DFT results

Compound; Symmetry; Theory; Result
TiCl3; #12; r²SCAN+U+rVV10; "electron eff. mass (21° off the (100) normal) 6.0 mₑ; effective mass of electrons at an angle of 21° to the crystallographic c axis 18 mₑ"
AgCo3(HPO4)2(PO4); #15; r²SCAN+U; conduction-band effective mass along c 36 mₑ
Tl2PbTcCl8; P-1; r²SCAN+rVV10; electron effective mass along an axis tilted 5 degrees from [101] 21 mₑ
GaPaSnO6; #163; r2SCAN meta-GGA; "in-plane (ab) electron effective mass 47 mₑ; conduction-band effective mass along c 22 mₑ"
Na2LiSc3Se6; #12; r2SCAN meta-GGA; "electron m* (∥ b) 0.60 mₑ; electron mass parallel to the a-axis 0.60 mₑ; out-of-plane (⊥ ab) electron effective mass m* 1.1 mₑ"
SrLaCuS3; Cmcm; r2SCAN meta-GGA; "electron mass parallel to the a-axis 0.46 mₑ; electron m* (∥ b) 1.1 mₑ; conduction-band effective mass along c 1.1 mₑ"
Ba2ZnNpS5; #36; r²SCAN+rVV10; electron mass parallel to the a-axis 5.6 mₑ
C10H6Cl6CuN2; #15; r²SCAN+rVV10; electron m* (∥ b) 33 mₑ
MgMn2S4; #10; r2SCAN meta-GGA; "electron m* (∥ b) 0.87 mₑ; effective electron mass m*_e (∥ [10−1]) 4.2 mₑ"
ordered Rb2.5Na0.5As; #194; r²SCAN+rVV10; "in-plane (ab) electron effective mass 0.17 mₑ; conduction-band effective mass along c 0.14 mₑ"
La3Ga3Al2SnO14; #150; r2SCAN meta-GGA; "in-plane (ab) electron effective mass 0.48 mₑ; conduction-band effective mass along c 0.46 mₑ"
LiMnTiO4; #15; r²SCAN+U; "electron m* (∥ b) 1.6 mₑ; electron effective mass along an axis tilted 20 degrees from [101] 2.4 mₑ; electron effective mass along an axis tilted 4 degrees from [10−1] 5.3 mₑ"